Computed values

Crystal, System, Theory, Remark, Core-level Al 2p3/2 binding-energy shift (relative to the substrate's own line) [eV], Initial-state part of the Al 2p3/2 shift (relative to the substrate's own line) [eV], Final-state (screening) part of the Al 2p3/2 shift (relative to the substrate's own line) [eV]
amorphous Al2O3 bearing 7.2 OH groups per square nanometer, "surface Al atom (bonded to 5 O, and to N of the adsorbate; 1.8 Å below the adsorbate-free surface's top heavy atom) beside intact adsorbed NMe3, 0.90 nm⁻² coverage", r2SCAN ΔSCF on r2SCAN+rVV10 geometries, "one small patch, and a learned potential made the glass; the surface is metastable, as it has a lower form", 0.58, 0.55, 0.03